Computed values

r2SCAN+rVV10//rev-vdW-DF2 gives the elementary step SiH<sub>3</sub>N(CH<sub>3</sub>)<sub>2</sub>* → SiH<sub>2</sub>N(CH<sub>3</sub>)<sub>2</sub>* + H* on NbSi<sub>2</sub>(10-12) (Si termination) with N(CH<sub>3</sub>)<sub>2</sub> pre-adsorbed at 3.9 per nm² (1.53 nm² cell) (remark: the same calculation in rev-vdW-DF2 missed its lab check on clean surfaces' barriers; the layer rearranges into a higher form than its reference, and a lower one may exist; getting through the layer probably has a higher barrier; no saddle, as the path falls straight to the products; the top lies below the separated reactants or products) an E<sub>max</sub>(proposed path) − E(gas-phase reactant) of -0.56 eV.
r2SCAN+rVV10 on rescaled rev-vdW-DF2 geometries predicts that Nb in place of one Si atom 5.3 Å below the Si-terminated ZrSi2(021) surface (axes c < a < b, Nb relaxes off the site) (remark: the same calculation in rev-vdW-DF2 missed its lab check on pure metals) has a substitution energy of Nb for Si relative to bulk Nb and bulk Si of 2.61 eV.
r2SCAN molecular dynamics gives the boron recoil atom in boron nitride (BN) (hexagonal BN structure, bonded to 3 N, 192-atom cell at 0 K, at r2SCAN+rVV10's lattice, kicked along [1 -0.49 -0.51 -0.02], 31° from pointing at a bonded neighbour, on a line that passes 0.1 Å from the B atom 2.5 Å ahead, one trajectory after a recoil of 67.5 eV) a PKA displacement at t = 258.15 fs of 1.03 Å.
r2SCAN+rVV10 gives the band of the Ga-O stretch of O bonded to three Ga and Zn (mixed with the Zn-O stretch of O bonded to three Ga and Zn; one mode per cell) at the reacting site before the step O-GaMe2* + H2O → O-GaMe(OH)* + CH4 (earlier: GaMe3 binds at O-H and loses Me as CH4) on a-InGaZnO<sub>4</sub> (6.9 OH/nm²) (1.2 nm² cell) (remark: one small patch, and a learned potential made the glass) an average length of the stretching bonds of 1.944 Å and a Cartesian interatomic force constant along the bond of 7.0 eV/Å².
ωB97X-D3(BJ) gives the gas-phase formation of SiBr(OCH<sub>3</sub>)<sub>3</sub> and HBr from SiBr<sub>2</sub>(OCH<sub>3</sub>)<sub>2</sub> and CH<sub>3</sub>OH by protonolysis a Si–Br interatomic distance for the bond that reacts in the first reactant of 2.20 Å, a MBO of the reacting Si–Br bond in reactant 1 of 1.16, a Si Hirshfeld charge (first reactant) of 0.43 e, a H–O interatomic distance for the bond undergoing reaction in the second reactant of 0.96 Å and a Mayer bond order in reactant 2 of the H–O bond involved in the reaction of 0.98.
PBEsol ΔSCF on r2SCAN+rVV10 geometries gives a surface Al atom (bonded to 5 O, and to N of the adsorbate; 0.9 Å below the adsorbate-free surface's top heavy atom) beside reacted SiMe3(NMe2) (split into C4H12NSi (on Al and O) and CH3 (on Al)) on clean surface of Al<sub>2</sub>O<sub>3</sub> in the amorphous phase (coverage 0.90 per nm²) (remark: its lab check passed, but had no case like this; one small patch, and a learned potential made the glass; its calibration, in a metal, may not carry over; other products may be lower) a BE(Al 2p3/2) relative to E<sub>vac</sub> of the surface prior to adsorption (single-line experimental calibration) of 79.95 eV.
HSE06 predicts that the Fe–Sc complex (FeGa–ScGa) in gallium(III) nitride (GaN) (charge 0, spin 5/2, about C1 symmetry, nucleus: N with 3 Ga at 1.94 to 1.95 Å and 1 Fe at 1.97 Å, 1.97 Å from the atom with the most spin, mean of 2 alike) has a ¹⁴N isotropic hyperfine coupling constant of 4.89 MHz, a ¹⁴N anisotropic hyperfine constant b (A∥ = a + 2b) of 0.94 MHz, a C<sub>Q</sub>(¹⁴N) of -0.76 MHz, a η<sub>Q</sub> of 0.08, a spin density integrated over the atom's Voronoi cell of 0.159 electrons and a site-projected net spin of s character (PAW sphere) of 0.009 electrons.
ωB97M-V/SMD//B3LYP-D4 gives the second transition state in the aqueous cleavage of the Sn-O bond of Sn(CH3)(OH)2-OSn(OH)2CH3 (a cluster model of a tin-oxo resist) by F⁻ (3 further explicit waters, etchant at 1 mol/L, a path on which the metal first binds the new group; at this point: Sn-O breaks) a Wiberg bond order (WBO) of the tin–oxygen bond to the leaving group of 0.12.
TASK on r2SCAN geometries predicts that Sn-doped diamond (Fd-3m) with [Sn] = 2.8×10²¹ cm⁻³ (1.56 at.% on C sites) (periodic array of neutral dopants, at the undoped r2SCAN lattice, no spin-orbit coupling) (remark: not checked against measurements) has an E<sub>V</sub>(doped) − E<sub>V</sub>(undoped) with the host cores aligned of 0.524 eV, an unfolded weight at the valence band edge E<sub>v</sub> of 69 %, an atom-projected weight of Sn at the valence band edge E<sub>V</sub> of 13 %, a host-core-aligned shift of the conduction band minimum (CBM) with doping of -0.020 eV, a Bloch character retained by the conduction band edge of 91 % and a Sn character at the bottom of the conduction band of 3.8 %.
HSE06 predicts that Ge incorporated on the La sublattice (GeLa) in hexagonal lanthanum(III) oxide (net spin 1 μB at charge 0 and 0 μB at charge -1, in a metastable form at charge -1) (remark: one charge is never the lowest (negative U); one vibration describes it poorly; the host also self-traps holes; such values missed their lab check) has an emission bandwidth at 0 K for hole capture by a center of charge -1 of 0.44 eV.
TASK gives N on O's site near the interface of amorphous Al2O3 on amorphous InGa3Zn2O8 (1.8 Å into the amorphous Al2O3 from interface 1, at a site bonded to 2 Al + 1 Ga) (remark: one site in one model; includes a wider rearrangement of the stack; the same calculation in HSE06 missed its lab check) an effective electron correlation energy, U_eff, of the defect in charge state +1 of 0.00 eV.
r2SCAN on HSE06 geometries predicts that Sn incorporated on the Hf sublattice (SnHf) in hafnium orthosilicate (HfSiO<sub>4</sub>) [#141] (charge -1, spin 1/2, about D2d symmetry, nucleus: Hf with 8 O at 2.08 to 2.32 Å, 3.61 Å from the atom with the most spin, mean of 4 alike) (remark: this charge is never the stable one; the isotropic part lacks core polarization) has an isotropic hyperfine coupling constant of ¹⁷⁷Hf of -1.91 MHz and a dipolar ¹⁷⁷Hf hyperfine coupling constant T (A∥ = a<sub>iso</sub> + 2T) of 0.04 MHz.
ωB97M-V/C-PCM//B3LYP-D4 predicts that aqueous-phase hydrolytic cleavage of the Si–F bond of Si(OH)<sub>3</sub>-F with H<sub>3</sub>O⁺ as the acid (4 further explicit waters, etchant at 1 mol/L, associative path) (remark: this method missed its lab check; the change with temperature is unreliable; probably too high, as the hydronium must stay beside the bond) has a lg(k/s⁻¹) per bond from Eyring theory at 80 °C and c(etchant) = 1 mol/L of -4.3 and a lg(k/s⁻¹) per bond from Eyring theory at 160 °C and c(etchant) = 1 mol/L of -3.1.
r2SCAN+rVV10 with PBEsol's Born charges and ε∞ gives rutile-structured TiO<sub>2</sub> ((101) film clamped to the lattice of SnO2, space group P1, the ideal rutile cell's axes, single domain at 0 K and fixed strain) (remark: this method missed its lab check; functionals disagree on how polar it is; the cell is polar, so this may be a frozen ferroelectric's response; undoped rutile TiO2 comes out much too soft) an effective dielectric constant perpendicular to the film plane over a ±1 MV/cm field range of 126, an out-of-plane induced polarization at 1 MV/cm (stiffer sense) of 10.93 μC/cm2 and a dielectric energy storage density under 1 MV/cm perpendicular to the film for the stiffer field sign of 5.52 J/cm³.
HSE06 predicts that the polar Pca2₁ phase of Hf<sub>0.5</sub>Zr<sub>0.5</sub>O<sub>2</sub> with 3.12 cat.% Sr and 6.25 cat.% Ta (stress-free, one quasi-random Zr15Hf14Ta2SrO64 cell) (remark: not checked against measurements) has a calculated band gap (counting any defect levels) of 5.30 eV.
rev-vdW-DF2 predicts that the band of the O-H stretch of hydrogen-bonded OH bonded to two Hf (one mode per cell) at the reacting site after the step O-H* + ZrCl4 → O-ZrCl3* + HCl on hydroxylated (-111) face of monoclinic-phase HfO<sub>2</sub> with singly coordinated OH at 2.3 nm⁻² and bridging OH at 2.3 nm⁻² (1.3 nm² cell) (remark: not checked against measurements; the product may have lower forms) has an infrared band strength per cell for out-of-plane polarisation of 25 km/mol.